DFT results

monoclinic Cr3 K1 O6 [P2/m] was studied in r2SCAN+U, where its mass density equals 3.78 g/cm³, its ΔE vs. competing phases equals 115 meV/atom and its density of states at the Fermi energy equals 0.22 per eV per atom. orthorhombic Ga1 Lu1 Ni1 [Pnma] was studied in r2SCAN meta-GGA, where its mass density equals 10.01 g/cm³, its ΔE vs. competing phases equals -36 meV/atom, its cohesive energy (E_coh) equals 4.61 eV per atom and its density of states at the Fermi energy equals 0.54 per eV per atom. orthorhombic In4 Pt2 Y5 [Pbam] was studied in r2SCAN meta-GGA, where its mass density equals 8.00 g/cm³, its ΔE vs. competing phases equals -5 meV/atom, its cohesive energy (E_coh) equals 4.72 eV per atom and its density of states at the Fermi energy equals 0.54 per eV per atom. Within r2SCAN meta-GGA, tetragonal Co5 Mn2 Sb1 [I4₁/amd] is found to have a mass density of 8.68 g/cm³, a cohesive energy (E_coh) of 4.18 eV per atom and a density of states at the Fermi energy of 0.45 per eV per atom. triclinic Cs3 Ni1 O4 [P1̄] was studied in r2SCAN+U, where its mass density equals 4.83 g/cm³, its ΔE vs. competing phases equals 35 meV/atom and its density of states at the Fermi energy equals 0.33 per eV per atom. orthorhombic Ba1 Br6 Th1 [Pmma] was studied in r2SCAN meta-GGA, where its mass density equals 5.45 g/cm³, its ΔE vs. competing phases equals 53 meV/atom and its cohesive energy (E_coh) equals 4.14 eV per atom. orthorhombic Ge2 Pt1 Y1 [Immm] was studied in r2SCAN meta-GGA, where its mass density equals 9.23 g/cm³, its ΔE vs. competing phases equals -13 meV/atom, its cohesive energy (E_coh) equals 5.33 eV per atom and its density of states at the Fermi energy equals 0.27 per eV per atom. tetragonal O2 Si1 [I4̄2d] was studied in DFT (PBE), where its mass density equals 2.29 g/cm³, its ΔE vs. competing phases equals 26 meV/atom and its cohesive energy (E_coh) equals 6.36 eV per atom. In the lab, O2 Si1 (phase not stated) shows a cohesive energy of 1864.9 kJ/mol (298 K). In the lab, O2 Si1 (α) shows a density of 2.6 g/cm³. Within r2SCAN+rVV10, CoO(OH) [P3m1] is found to have a mass density of 5.02 g/cm³, a ΔE vs. competing phases of 54 meV/atom and a cohesive energy (E_coh) of 4.49 eV per atom. Experiment gives CoO(OH) (R-3m) a density of 4.6 g/cm³. Within r2SCAN meta-GGA, tetragonal Al1 Na1 S4 Sn1 [I4̄] is found to have a mass density of 2.75 g/cm³, a ΔE vs. competing phases of 32 meV/atom and a cohesive energy (E_coh) of 3.81 eV per atom. orthorhombic Ca1 Li1 O4 V1 [Imma] was studied in r2SCAN meta-GGA, where its mass density equals 3.06 g/cm³, its ΔE vs. competing phases equals 23 meV/atom and its cohesive energy (E_coh) equals 5.67 eV per atom. L21 Mn₂VSi was studied in r2SCAN meta-GGA, where its mass density equals 7.03 g/cm³, its ΔE vs. competing phases equals -37 meV/atom, its cohesive energy (E_coh) equals 4.35 eV per atom and its density of states at the Fermi energy equals 0.44 per eV per atom.